MnFeSn [P6<sub>3</sub>/mmc] by DFT (PBEsol) -> magnetization M 1.39 μB per atom